Computed values

According to r2SCAN meta-GGA, Ba4SrN2S2 (space group C2/m) has an average distance between Ba and its 3 nearest neighbours of 2.855 angstrom.
At the HSE06 hybrid DFT level, Ba2Bi2O2Se3 (space group C2/m) shows an average distance between Ba and its 3 nearest neighbours of 2.619 angstrom.